{"formula": "InGaZnO4 in a low-density amorphous state at 5.53 g/cm³", "case": "Ga atom (neighbours O at 1.76, 1.82 and 1.94 Å; H at 1.72 Å; nearest metal Zn at 3.03 Å; 1.72 Å from the defect) at an O vacancy holding one H (charge +1; as H on metal; the missing O was bonded to 1 In and 2 Ga; nearest metals Ga at 1.8 Å, Ga at 1.8 Å, In at 2.2 Å, Zn at 3.4 Å and In at 3.4 Å)", "xc": "HSE06 on r²SCAN geometries", "remark": "such values missed their lab check; a learned potential made the glass", "quadrupole coupling C_Q of ⁷¹Ga [MHz]": -31.9, "field-gradient asymmetry η": 0.77}